First-principles data

Task: estimate the r²SCAN0 result for a neutral Bi-on-La antisite defect in tetragonal La<sub>2</sub>BiSbTe<sub>2</sub> (P-4m2, tetragonal) (24 atoms per supercell).
Answer: calculated largest spacing between adjacent energy levels near the Fermi level 0.296 eV and calculated occupied-unoccupied gap 0.296 eV

Q: What does HSE12 give for Cd substituting for In in wolframite-type InNbO<sub>4</sub> (1 out of 4)?
A: The calculated largest spacing between adjacent energy levels near the Fermi level is 4.495 eV, the calculated occupied-unoccupied gap is 0.000 eV, the total spin moment per cell is 1 Bohr magnetons and the largest on-site spin moment is 0.221 Bohr magnetons.